Calculated properties

Co2WAl3 (space group P-4m2) by r²SCAN -> B0 153 GPa
MgSc3S (space group Cmmm) by MACE-MPA-0 (machine-learned potential) -> B0 65 GPa
TiV2Co (space group Immm) by r²SCAN -> B0 193 GPa
Mo2NiCo (space group P4/mmm), keeping the Mo2RhCo lattice by GGA-PBEsol -> B0 200 GPa
Zr3IrCoNiAl3 (space group P-62c) by SevenNet-0 (machine-learned potential) -> B0 139 GPa
BaPt3Cu2 (space group P6/mmm) by r²SCAN -> B0 139 GPa
AgSn2Se3 (space group C2/c) by MACE-MPA-0 (machine-learned potential) -> B0 52 GPa
La2NOCl (space group P3m1) by GGA-PBEsol -> B0 72 GPa